Calculated properties

2H-WS2 [P63/mmc], vacancy of W next to interstitial H, 2H polytype, at the measured lattice, charge 0, Cs symmetry; HSE; H–S bond length at the defect 1.350 angstrom